Computed values

r²SCAN gives uranium diarsenide (UAs$_{2}$) [Pnma] a density of 9.69 g/cm^3.